Computed values

[DFT (LDA)] SnGeSSe [No. 160]: enthalpy of formation = -0.35 eV per atom
[MACE-MPA-0 (machine-learned potential)] CoPtAl2 [Imm2]: enthalpy of formation = -0.76 eV per atom
[DFT (PBE)] ZrN [P-6m2]: enthalpy of formation = -1.36 eV per atom; vs experimental value: ZrN (Fm-3m): formation enthalpy -87 kcal/mol, or -1.89 eV/atom (298 K)
[WC] Ca2PbSnO6 [No. 25] (remark: doubtful: it includes the strain energy of another functional's geometry): enthalpy of formation = -1.90 eV per atom